Computed values

| Formula | Symmetry | Case | Functional | Remark | Formation energy with Fermi level at valence band top (charge +1) [eV] | Formation energy with Fermi level at valence band top (charge 0) [eV] | Formation energy with Fermi level at valence band top (charge -1) [eV] |
|---|---|---|---|---|---|---|---|
| Pt2SnS6 | C2/m | Cl on S's site, site 4i at 0.33 0 0.9, in the growth that favours it most | r2SCAN+rVV10 with HSE06 band edges | further charges may be stable | -0.35 | 0.95 | 2.89 |